First-principles data

- RhAl (rhodium aluminide) (#221), I interstitial defect (I_{i}), most stable site, I next to 2 Al and 4 Rh, host Al displaced off the lattice sites: r²SCAN lowest of the three local vibrational mode energies of I (host atoms fixed) 24 meV, I vibrational energy ħω (middle of three modes, frozen host lattice) 24 meV, energy of the highest of the three local vibrational modes of I in a frozen host lattice 32 meV